Calculated properties

EAM (force field) run on Co₂CuPt₃ [P4/mmm, No. 123] finished: K0 = 221 GPa
GGA-PBEsol run on scheelite-type CaMoO₄, molybdenum-site tantalum, site fraction 1/8 finished: cell spin magnetic moment = 1 Bohr magnetons, largest single-site spin moment (m_max) = 0.119 Bohr magnetons
optPBE-vdW run on SnTiS2Te2 [Imm2] finished: enthalpy of formation = -0.67 eV atom⁻¹
r²SCAN run on Nb2NiAl3 [P63/mmc], (10-10) surface, 4.4 Å film finished: mean density of states in a window of roughly ±0.2 eV centred on EF = 0.763 states/eV per atom